Simulation summary

| compound | space group | theory | result |
|---|---|---|---|
| C54 TiSi2 | - | r²SCAN | current spin polarization P (majority minus minority) 0.00 %; lowest plasma frequency ωp along any direction 5.12 eV; largest plasma energy ħω_p along any direction 5.46 eV; electron mean free path–resistivity product λρ_0 12.1 10⁻¹⁶ Ω m²; best-axis ρλ product 10.7 10⁻¹⁶ Ω m²; ρ0λ along the worst transport axis 13.8 10⁻¹⁶ Ω m² |
| titanium gallium nitride Ti2GaN | P63/mmc | r²SCAN | current spin polarization P (majority minus minority) 0.00 %; lowest plasma frequency ωp along any direction 3.77 eV; largest plasma energy ħω_p along any direction 3.84 eV; electron mean free path–resistivity product λρ_0 15.3 10⁻¹⁶ Ω m²; best-axis ρλ product 13.9 10⁻¹⁶ Ω m²; ρ0λ along the worst transport axis 16.1 10⁻¹⁶ Ω m² |
| hafnium zirconium carbide Hf3Zr2C2 | Cm | r²SCAN | current spin polarization P (majority minus minority) 0.00 %; lowest plasma frequency ωp along any direction 0.82 eV; largest plasma energy ħω_p along any direction 2.08 eV; electron mean free path–resistivity product λρ_0 43.0 10⁻¹⁶ Ω m²; best-axis ρλ product 31.6 10⁻¹⁶ Ω m²; ρ0λ along the worst transport axis 122.4 10⁻¹⁶ Ω m² |
| lithium silver antimonide LiAg2Sb | P63/mmc | r²SCAN | current spin polarization P (majority minus minority) 0.00 %; lowest plasma frequency ωp along any direction 1.90 eV; largest plasma energy ħω_p along any direction 3.22 eV; electron mean free path–resistivity product λρ_0 42.3 10⁻¹⁶ Ω m²; best-axis ρλ product 25.7 10⁻¹⁶ Ω m²; ρ0λ along the worst transport axis 62.5 10⁻¹⁶ Ω m² |
| nickel thorium telluride NiTh2Te6 | Pm | r²SCAN | current spin polarization P (majority minus minority) 0.00 %; lowest plasma frequency ωp along any direction 0.22 eV; largest plasma energy ħω_p along any direction 3.27 eV; electron mean free path–resistivity product λρ_0 69.4 10⁻¹⁶ Ω m²; best-axis ρλ product 31.4 10⁻¹⁶ Ω m²; root mean square Fermi velocity 4.66 10⁵ m/s |
| intermetallic ThNi2Sn2 | P4/nmm | r2SCAN+rVV10 | current spin polarization P (majority minus minority) 0.00 %; root mean square Fermi velocity 5.52 10⁵ m/s; lowest plasma frequency ωp along any direction 3.76 eV; electron mean free path–resistivity product λρ_0 15.8 10⁻¹⁶ Ω m²; best-axis ρλ product 13.8 10⁻¹⁶ Ω m²; ρ0λ along the worst transport axis 22.1 10⁻¹⁶ Ω m² |
| palladium germanide PdGe | Cmcm | r²SCAN | current spin polarization P (majority minus minority) 0.00 %; lowest plasma frequency ωp along any direction 4.79 eV; largest plasma energy ħω_p along any direction 6.69 eV; electron mean free path–resistivity product λρ_0 11.9 10⁻¹⁶ Ω m²; best-axis ρλ product 9.5 10⁻¹⁶ Ω m²; ρ0λ along the worst transport axis 17.9 10⁻¹⁶ Ω m² |
| strontium nickel phosphide SrNi2P2 | I4/mmm | r²SCAN | current spin polarization P (majority minus minority) 0.00 %; lowest plasma frequency ωp along any direction 3.05 eV; largest plasma energy ħω_p along any direction 5.58 eV; electron mean free path–resistivity product λρ_0 10.8 10⁻¹⁶ Ω m²; best-axis ρλ product 8.3 10⁻¹⁶ Ω m²; ρ0λ along the worst transport axis 26.5 10⁻¹⁶ Ω m² |